DFT results

HSE run on stannite Cu2ZnSiTe4 finished: calculated least direct gap = 1.11 eV; vs measured: band gap = 1.47 eV (tetragonal)
r2SCAN+U run on NbVO4 (P21/c) finished: energy of a vacancy of O in a face = 4.31 eV
r2SCAN+rVV10, against HSE06's band edges run on orthorhombic HgZn3Se4 (Pmn2_1), Bi incorporated on the Se sublattice (Bi_Se) finished: defect's donor level, below the conduction-band bottom = 1.16 eV, defect's acceptor level, above the valence-band top = 0.91 eV, defect's deepest level, from the nearer band edge = 0.78 eV
r2SCAN+rVV10 run on rhombohedral LaGaTe2 (R-3m) finished: density = 5.68 g/cm³, energy above competing phases = 156 meV/atom, cohesive energy = 4.19 eV/atom
r²SCAN run on MgTi3O (Cmcm) (remark: the magnetic order is undecided) finished: net moment = 0.00 μB/atom
B3LYP run on rhombohedral Cu8Al7TiO16 (R-3m) finished: density = 4.96 g/cm³, energy above competing phases = 47 meV/atom
r²SCAN run on SrAg (Pnma), (001) surface finished: work function = 2.55 eV
r²SCAN run on monoclinic ZnNi4O5 (C2/m) finished: shear modulus = 94 GPa, Young's modulus = 246 GPa